First-principles data

AlN, atomically thin sheet | rVV10 | theoretical band gap 2.73 eV
rhombohedral Sb2Te3, neutral Sb vacancy, 35-atom cell, Sb-rich | DFT-LDA (remark: doubtful: it includes the strain energy of another functional's geometry) | formation energy 1.66 eV
tetragonal ordered Sr0.5Ca0.5Te (space group P4/mmm), (1 1 0) facet, 16.2 Å film | DFT-LDA | ionization energy 4.75 eV
orthorhombic MoO3, atomically thin sheet, 2 layers | DFT-LDA | mean electron effective mass 0.48 m_e
orthorhombic Hf2SiGeO8 (space group Immm) | SevenNet-l3i5 (machine-learned potential) | transverse speed of sound in a polycrystal 3.919 km/s | elastic Debye temperature 588.8 K
rocksalt LiBr, Te incorporated on the Br sublattice, 1 in 16 | DFT (PBE) (remark: doubtful: it includes the strain energy of another functional's geometry) | substitution energy 3.30 eV
cubic NiPtSi (space group F-43m), Pd incorporated on the Pt sublattice, 1 in 8 | vdW-DF-C09 | density of states within about 0.4 eV of the Fermi level 0.444 states/eV per atom
orthorhombic Cd3Se2S (space group Cmc21) | DFT-LDA | formation energy -0.58 eV/atom